Task: estimate the GGA-PBEsol result for Hf₂CSi (P6₃/mmc, no. 194) (remark: without LO-TO splitting).
Answer: maximum zone-center phonon frequency (no LO-TO splitting) 597 cm^-1